Simulation summary

We ran TASK on Ag1 In2 Na1 Te4 (I-42m) and found that its mh* (harmonic average over directions) is 0.453 m_e.

We ran GGA-PBEsol on Al4 Ir2 Mn1 (R-3m) and found that its cell volume per atom is 14.7 Å³ per atom.

We ran GGA-PBEsol on Ag4 Bi3 Ca4 Sb1 (I4mm) and found that its minimum optical phonon frequency ω_min at the Γ point (imaginary modes negative) is 19.48 cm-1.

We ran GGA-PBEsol on Ag3 La1 Mg3 Y2 (Amm2) and found that its cell volume per atom is 23.5 Å³ per atom.

We ran r2SCAN meta-GGA on La4InGa3O12 (P-1) and found that its formation energy per atom is -2.96 eV/atom.

When Cs4 F10 Ti1 V1 (C2/m) is calculated with HSE06 hybrid DFT, the largest local magnetic moment (spin contribution) is 1.904 μ_B.

When alpha-quartz germanium dioxide (uniaxial [0001] strain of -3%, laterally clamped) is calculated with MGGAC, the electron effective mass is 0.42 m_e.

We ran r2SCAN meta-GGA on Fe5Al4Ge (P4/mmm) (remark: doubtful; without LO-TO splitting) and found that its ω_max(Γ) is 374 cm-1.